Formula, System, Theory, Remark, Quadrupole coupling C_Q of ¹⁷O [MHz]
InGaZnO4 in the amorphous phase, "O atom (bonded to 2 In and 2 Ga; 3.81 Å from the defect) at interstitial H (charge -1; as a hydroxyl; nearest metals In at 2.6 Å, Zn at 2.6 Å, Ga at 2.7 Å, Ga at 2.8 Å and In at 3.0 Å)", HSE06 on r²SCAN geometries, "such values missed their lab check; a learned potential made the glass; metals trap two of the electrons, and in HSE06 such forms are almost never as stable as charge +1; includes a lasting rearrangement of the glass", 2.23